Computed values

Formula; Space group; System; Functional; Mean nearest-neighbor separation [angstrom]; Slab thickness between the outermost nuclei [angstrom]; min. internuclear distance [angstrom]
tetragonal RhNi₄ (110) surface; I4/m, #87; 4.0 Å slab; DFT-PBEsol; 2.385; 2.951; 2.370
orthorhombic MgOsO₄ (010) surface; Cmmm, #65; 16.2 Å slab; DFT-r2SCAN; 1.897; 15.56; 1.792